Computed values

- insertion of InCl into the H3Si–SiH3 bond: CCSD(T) at the basis limit insertion TS energy relative to isolated reactants 206.97 kJ/mol, reaction energy ΔE 19.43 kJ/mol, singlet-triplet energy gap ΔEST of the attacker 333.24 kJ/mol